Computed values

## additional H atom in a-Ti42Si8N50, mean over cells, without zero-point energy
PBEsol on rescaled r²SCAN geometries results
remark: not checked against measurements; for H in metallic glasses such barriers are mostly above the measured ones; a learned potential made the glass
permeation activation energy (per atom, referenced to gas-phase H2): 0.98 eV

## additional O atom in a-TaC, in one cell, at the highest saddle of the easiest endless path, with nearby atoms Ta 1.95, Ta 1.96, Ta 1.99 Å away, without zero-point energy
r²SCAN results
remark: not checked against measurements; for H in metallic glasses such barriers are mostly above the measured ones; a learned potential made the glass
activation energy for permeation per atom relative to triplet O2 gas: -0.09 eV

## additional B atom in a-Ta2N, mean over cells, without zero-point energy
PBEsol on rescaled r²SCAN geometries results
remark: not checked against measurements; an unconverged hop may be higher; for H in metallic glasses such barriers are mostly above the measured ones; a learned potential made the glass
activation energy of permeation (per atom, from α-rhombohedral B): 1.47 eV
diffusivity activation energy (Ea): 2.95 eV

## additional F atom in a-Ti37Al27C36, mean over cells, without zero-point energy
RPBE on rescaled r²SCAN geometries results
remark: not checked against measurements; a cell of the glass isn't fully settled; for H in metallic glasses such barriers are mostly above the measured ones; a learned potential made the glass
permeation activation energy (per atom, referenced to gas-phase F2): -1.97 eV

## additional Cl atom in a-Ta2N, mean over cells, without zero-point energy
PBEsol on rescaled r²SCAN geometries results
remark: not checked against measurements; a saddle's energy may be too low, if the glass itself settled; an unconverged hop may be higher; a cell of the glass isn't fully settled; for H in metallic glasses such barriers are mostly above the measured ones; a learned potential made the glass
permeation activation energy (per atom, referenced to gas-phase Cl2): 2.45 eV

## additional H atom in a-WSi2, mean over cells, without zero-point energy
r²SCAN results
remark: not checked against measurements; a cell of the glass isn't fully settled; the chain of hops may not join up in DFT; for H in metallic glasses such barriers are mostly above the measured ones; a learned potential made the glass
permeation activation energy (per atom, referenced to gas-phase H2): 1.09 eV
diffusivity activation energy (Ea): 1.05 eV

## additional Cl atom in a-Ti42Si8N50, in one cell, at the highest saddle of the easiest endless path, with nearby atoms Ti 2.24, Ti 2.37, Si 2.44, Ti 2.47, N 2.57 Å away, without zero-point energy
r²SCAN results
remark: not checked against measurements; for H in metallic glasses such barriers are mostly above the measured ones; a learned potential made the glass
permeation activation energy (per atom, referenced to gas-phase Cl2): 2.20 eV

## an extra H atom in amorphous Ti35Al15N50, in one cell, at the highest saddle of the easiest endless path, with nearby atoms Ti 1.73, Ti 1.84, N 2.23 Å away, without zero-point energy
RPBE on rescaled r²SCAN geometries results
remark: not checked against measurements; for H in metallic glasses such barriers are mostly above the measured ones; a learned potential made the glass
permeation activation energy (per atom, referenced to gas-phase H2): 1.24 eV
diffusivity activation energy (Ea): 1.74 eV

## an extra O atom in amorphous W36Si14N50, in one cell, at the highest saddle of the easiest endless path, with nearby atoms Si 1.64, Si 1.66, N 2.16 Å away, without zero-point energy
r²SCAN results
remark: not checked against measurements; for H in metallic glasses such barriers are mostly above the measured ones; a learned potential made the glass
activation energy for permeation per atom relative to triplet O2 gas: -0.24 eV
diffusivity activation energy (Ea): 3.77 eV

## additional H atom in a-TaN, mean over cells, without zero-point energy
RPBE on rescaled r²SCAN geometries results
remark: not checked against measurements; for H in metallic glasses such barriers are mostly above the measured ones; a learned potential made the glass
permeation activation energy (per atom, referenced to gas-phase H2): 1.05 eV
diffusivity activation energy (Ea): 1.22 eV

## additional O atom in a-TiN, mean over cells, without zero-point energy
PBEsol on rescaled r²SCAN geometries results
remark: not checked against measurements; leaves out a cell with no converged saddle; for H in metallic glasses such barriers are mostly above the measured ones; a learned potential made the glass
activation energy for permeation per atom relative to triplet O2 gas: -1.41 eV

## an extra N atom in amorphous MoN, in one cell, at the highest saddle of the easiest endless path, with nearby atoms Mo 1.86, Mo 2.03, Mo 2.26 Å away, without zero-point energy
RPBE on rescaled r²SCAN geometries results
remark: not checked against measurements; the glass itself settled at a saddle, which makes this unsure; one hop may have a higher saddle; the chain of hops may not join up in DFT; exchange with the host's own atoms wasn't searched, and may be easier; for H in metallic glasses such barriers are mostly above the measured ones; a learned potential made the glass
permeation activation energy (per atom, referenced to gas-phase N2): 2.19 eV

## additional H atom in a-Ti60Ni40, in one cell, at the highest saddle of the easiest endless path, with nearby atoms Ni 1.59, Ti 1.87, Ti 1.97, Ti 1.97 Å away, without zero-point energy
RPBE on rescaled r²SCAN geometries results
remark: the same calculation in r2SCAN missed its lab check on diffusion barriers; for H in metallic glasses such barriers are mostly above the measured ones; a learned potential made the glass
permeation activation energy (per atom, referenced to gas-phase H2): 0.02 eV
diffusivity activation energy (Ea): 0.58 eV

## additional F atom in a-Ru50Ta50, in one cell, at the highest saddle of the easiest endless path, with nearby atoms Ta 2.07, Ta 2.08, Ru 2.18 Å away, without zero-point energy
r²SCAN results
remark: not checked against measurements; a saddle's energy may be too low, if the glass itself settled; for H in metallic glasses such barriers are mostly above the measured ones; a learned potential made the glass
permeation activation energy (per atom, referenced to gas-phase F2): -0.71 eV
diffusivity activation energy (Ea): 1.84 eV

## additional O atom in a-Ru70Ta30, in one cell, at the highest saddle of the easiest endless path, with nearby atoms Ta 1.96, Ta 1.97, Ru 2.12 Å away, without zero-point energy
RPBE on rescaled r²SCAN geometries results
remark: not checked against measurements; for H in metallic glasses such barriers are mostly above the measured ones; a learned potential made the glass
activation energy for permeation per atom relative to triplet O2 gas: -0.33 eV
diffusivity activation energy (Ea): 1.47 eV

## additional Cl atom in a-Ti35Si22N43, in one cell, at the highest saddle of the easiest endless path, with nearby atoms Ti 2.28, Si 2.48, Ti 2.53, N 2.55, N 2.60, Ti 2.63, Ti 2.68 Å away, without zero-point energy
r²SCAN results
remark: not checked against measurements; for H in metallic glasses such barriers are mostly above the measured ones; a learned potential made the glass
permeation activation energy (per atom, referenced to gas-phase Cl2): 1.99 eV

## additional H atom in a-WN, in one cell, at the highest saddle of the easiest endless path, with nearby atoms N 1.27, N 1.33, W 2.01, W 2.25, W 2.52 Å away, without zero-point energy
RPBE on rescaled r²SCAN geometries results
remark: not checked against measurements; for H in metallic glasses such barriers are mostly above the measured ones; a learned potential made the glass
permeation activation energy (per atom, referenced to gas-phase H2): 1.38 eV
diffusivity activation energy (Ea): 1.51 eV

## additional O atom in a-Ta4N5, mean over cells, without zero-point energy
RPBE on rescaled r²SCAN geometries results
remark: not checked against measurements; a lower path may have been missed; for H in metallic glasses such barriers are mostly above the measured ones; a learned potential made the glass
activation energy for permeation per atom relative to triplet O2 gas: -0.62 eV

## additional O atom in a-Ru50Ta50, mean over cells, without zero-point energy
r²SCAN results
remark: not checked against measurements; for H in metallic glasses such barriers are mostly above the measured ones; a learned potential made the glass
activation energy for permeation per atom relative to triplet O2 gas: -1.71 eV
diffusivity activation energy (Ea): 1.73 eV

## additional N atom in a-Ti37Al27C36, mean over cells, without zero-point energy
r²SCAN results
remark: not checked against measurements; for H in metallic glasses such barriers are mostly above the measured ones; a learned potential made the glass
permeation activation energy (per atom, referenced to gas-phase N2): -0.61 eV

## additional C atom in a-TiSi, in one cell, at the highest saddle of the easiest endless path, with nearby atoms Si 1.89, Ti 1.99, Ti 2.00, Ti 2.08 Å away, without zero-point energy
r²SCAN results
remark: not checked against measurements; for H in metallic glasses such barriers are mostly above the measured ones; a learned potential made the glass
activation energy of permeation (per atom, from diamond): 1.61 eV
diffusivity activation energy (Ea): 2.24 eV

## additional C atom in a-Ta36Si14N50, in one cell, at the highest saddle of the easiest endless path, with nearby atoms N 1.42, Si 1.83, Ta 2.10, Ta 2.11, Ta 2.26 Å away, without zero-point energy
r²SCAN results
remark: not checked against measurements; for H in metallic glasses such barriers are mostly above the measured ones; a learned potential made the glass
activation energy of permeation (per atom, from diamond): 2.86 eV

## additional H atom in a-Mo2C, in one cell, at the highest saddle of the easiest endless path, with nearby atoms Mo 1.75, Mo 1.80, Mo 1.81 Å away, without zero-point energy
PBEsol on rescaled r²SCAN geometries results
remark: not checked against measurements; for H in metallic glasses such barriers are mostly above the measured ones; a learned potential made the glass
permeation activation energy (per atom, referenced to gas-phase H2): 0.54 eV
diffusivity activation energy (Ea): 0.84 eV

## an extra N atom in amorphous Ta4N5, in one cell, at the highest saddle of the easiest endless path, with nearby atoms Ta 1.87, Ta 1.93, Ta 2.06 Å away, without zero-point energy
r²SCAN results
remark: not checked against measurements; an unconverged hop may be higher; exchange with the host's own atoms wasn't searched, and may be easier; for H in metallic glasses such barriers are mostly above the measured ones; a learned potential made the glass
permeation activation energy (per atom, referenced to gas-phase N2): 1.99 eV

## additional O atom in a-W2N, in one cell, at the highest saddle of the easiest endless path, with nearby atoms W 1.96, W 2.03, W 2.05 Å away, without zero-point energy
r²SCAN results
remark: not checked against measurements; a cell of the glass isn't fully settled; one hop may have a higher saddle; for H in metallic glasses such barriers are mostly above the measured ones; a learned potential made the glass
activation energy for permeation per atom relative to triplet O2 gas: -0.92 eV
diffusivity activation energy (Ea): 2.04 eV

## additional O atom in a-W2C, in one cell, at the highest saddle of the easiest endless path, with nearby atoms W 1.91, W 1.93, W 1.96 Å away, without zero-point energy
r²SCAN results
remark: not checked against measurements; for H in metallic glasses such barriers are mostly above the measured ones; a learned potential made the glass
activation energy for permeation per atom relative to triplet O2 gas: 0.61 eV
diffusivity activation energy (Ea): 3.05 eV

## additional O atom in a-Ti35Si22N43, mean over cells, without zero-point energy
PBEsol on rescaled r²SCAN geometries results
remark: not checked against measurements; for H in metallic glasses such barriers are mostly above the measured ones; a learned potential made the glass
activation energy for permeation per atom relative to triplet O2 gas: -2.01 eV

## additional H atom in a-Ir45Ta55, in one cell, at the highest saddle of the easiest endless path, with nearby atoms Ir 1.70, Ta 1.86, Ta 1.86 Å away, without zero-point energy
r²SCAN results
remark: this method missed its lab check on diffusion barriers; for H in metallic glasses such barriers are mostly above the measured ones; a learned potential made the glass
permeation activation energy (per atom, referenced to gas-phase H2): 0.52 eV
diffusivity activation energy (Ea): 0.89 eV

## additional H atom in a-W2N, in one cell, at the highest saddle of the easiest endless path, with nearby atoms W 1.88, W 1.91, W 2.01, W 2.36 Å away, without zero-point energy
RPBE on rescaled r²SCAN geometries results
remark: not checked against measurements; for H in metallic glasses such barriers are mostly above the measured ones; a learned potential made the glass
permeation activation energy (per atom, referenced to gas-phase H2): 0.73 eV